DFT results

rev-vdW-DF2 run on Ga_Mo defect 4.1 Å beneath the Si-terminated (110) surface of Mo3Si finished: Ga height above the topmost atoms of the clean surface = -4.08 angstrom, off-site displacement of Ga = 0.03 angstrom, nearest Ga–Mo separation = 2.46 angstrom, nearest Ga–Si separation = 2.72 angstrom, Bader charge on Ga = 0.11 e, maximum atomic displacement d_max in the host = 0.06 angstrom
rev-vdW-DF2 run on Ga in place of one Zr atom 4.3 Å below the Si-terminated ZrSi2(021) surface, axes c < a < b finished: Ga height above the topmost atoms of the clean surface = -4.04 angstrom, off-site displacement of Ga = 0.71 angstrom, nearest Ga–Si separation = 2.45 angstrom, Bader charge on Ga = 0.22 e, maximum atomic displacement d_max in the host = 0.33 angstrom